H-covered diamond(001)-2×1, neutral Al atom on C's site, 1.01 nm² cell by r2SCAN+rVV10 (remark: includes a rearrangement of the surface) => average length of the bonds to the host lattice formed by aluminum in the topmost atomic plane 2.01 Å
clean GaAs(110) (ε∥ = +3.0%), neutral Al atom on Ga's site, surface cell area 1.44 nm² by r2SCAN+rVV10 => average length of the bonds to the host lattice formed by aluminum in the topmost atomic plane 2.45 Å, bond length averaged over all bonds from a second-atomic-layer Al atom to the host lattice 2.49 Å, ⟨d(Al–host)⟩ for Al in atomic layer 3 2.49 Å, fourth-layer mean Al–host bond length 2.48 Å, average Al–host bond length for Al in the sixth atomic layer 2.49 Å